Calculated properties

## Al-Ti compound Al2Ti (Cmmm), Ti-rich by 0.2 at.%, lattice parameter a smaller than b
r²SCAN + dilute-defect thermodynamics results
remark: this method missed its lab check on diffusion in compounds; may not be converged with the cell's size; uses lower magnetic states in which it wasn't relaxed
effective activation energy for diffusion along b via the Al antisite-vacancy pair at 300 °C (formation + migration): 6.92 eV

## F⁻ attack on Si(CH2SiH3)2(OH)-CH2SiH3 (a cluster representing SiC or SiCO) with Si–C cleavage in water, 3 added explicit waters, c(etchant) = 1 mol/L, direct no-adduct path instead of the lowest path located
LC-ωPBE-D3(BJ)/SMD//B3LYP-D4 results
remark: this method missed its lab check
Gibbs free energy of activation ΔG‡ at 25 °C for the greatest climb from the reactants or any previously reached minimum: 166.9 kJ mol⁻¹

## the reaction MoO2F2* → MoO2F* + F* on Mo(321)
r²SCAN+rVV10//rev-vdW-DF2 results
remark: the same calculation in rev-vdW-DF2 missed its lab check; it probably has a faster way to split
activation energy from the adsorbed reactant: 0.48 eV
energy of the activated complex relative to the reactant in the gas phase: -5.39 eV

## cubic Y2O3, Y-site Zn (Zn_Y), 24d site, 6-fold O coordination, mean distance 2.28 Å
r²SCAN with HSE06 band edges + a polaron self-interaction correction results
remark: such peaks were too low in GaN; this method missed its lab check on levels
free-to-bound emission peak (radiative electron capture, initial q = 0): 3.16 eV

## zinc-blende GaP (F-43m), P monovacancy (V_P), charge -2, spin 1/2, about C2 symmetry, nucleus: P with 4 Ga at 2.36 to 2.39 Å, 6.39 Å from the atom with the most spin, mean of 2 alike
PBEsol on HSE06 geometries results
remark: this charge is never the stable one; the isotropic part lacks core polarization; in a test radical the isotropic part was over 25% off the all-electron value
³¹P Fermi contact hyperfine constant: 77.4 MHz
³¹P anisotropic hyperfine coupling constant b (A∥ = a + 2b): 2.82 MHz

## wurtzite AlN with Be on 16.7% of the cation sites and Ge on 16.7% of the cation sites, stress-free, one quasi-random Al32Be8Ge8N48 cell
PBEsol results
remark: the same calculation in r2SCAN+rVV10 missed its lab check
kt2 (electromechanical coupling): 4.4 %

## low-k organosilicate glass (SiCOH) with a 1:1 CH3:Si ratio (Si22C22O33H66 supercell), reaction Si-CH3 + NH3 → Si-NH2 + CH4 of one molecule with one Si-CH3 bond, one bond chosen for product stability, 1.84 Å long, coordination 3 O + 1 C at the attacked Si and 3 H + 1 Si at the leaving C, angles to the bond at that C 110°, 112°, 112°
rev-vdW-DF2 on r²SCAN+rVV10 geometries results
remark: the same calculation in r2SCAN+rVV10 missed its lab check on reaction energies; the glass is a bond-switching model
net reaction energy (zero at infinitely separated molecule and glass, byproduct evolved as free gas, exothermic negative): -0.74 eV

## interstitial H near the interface of SiO2 on the polar faces of 4H-SiC (model 3), 5.0 Å into the 4H-SiC from interface 1, the Si face, (0001), of 4H-SiC against SiO2, bonded to 1 C + 1 Si at charge +1, bonded to 4 Si at charge -1, Fermi level at the VBM of 4H-SiC, against H2 molecules
r2SCAN results
remark: one site in one model; not checked against measurements
formation energy, charge state +1: 0.88 eV
formation energy, charge state 0: 3.00 eV

## surface step CHC(CH)O* + O* → CHC(C)O* + OH* on the (10-15) face of ruthenium
harmonic transition-state theory on rev-vdW-DF2 results
remark: this method missed its lab check on barriers
log10 of the forward rate constant in site⁻¹ s⁻¹ at 200 °C and unit coverages: -2.6
log10 of the forward rate constant in site⁻¹ s⁻¹ at 300 °C and unit coverages: 0.1
log10 of the forward rate constant in site⁻¹ s⁻¹ at 400 °C and unit coverages: 2.0
log10(k_rev/s⁻¹) at 300 °C, per site at unit coverages: 0.6

## Li–Ar pair (neutral atoms, isolated), lowest state found, classical two-body scattering using the repulsive portion of V(R), COM collision energy
scalar-relativistic LDA results
remark: not checked against measurements
elastic momentum-transfer cross section Qm at 100 eV: 1.66 Å²
elastic momentum-transfer cross section Qm at 300 eV: 0.731 Å²
elastic momentum-transfer cross section Qm at 1000 eV: 0.272 Å²
elastic momentum-transfer cross section Qm at 3000 eV: 0.0868 Å²

## gas-phase dissociation Ga(NHMe)3 → Ga(NHMe)2 + NHMe
r²SCAN-D4//ωB97X-D3(BJ) results
remark: not checked against measurements
D_0: 3.18 eV

## gaseous SiFBr3⁺, doublet, cation of: tribromofluorosilane
ωB97X-D3(BJ) results
Si Hirshfeld charge: 0.45 e
F Hirshfeld charge: -0.13 e
least positive Hirshfeld partial charge among the bromine atoms: 0.13 e
most positive bromine Hirshfeld atomic charge: 0.28 e
spin population (Hirshfeld) of the silicon atom: 0.01
spin population (Hirshfeld) of the fluorine atom: 0.00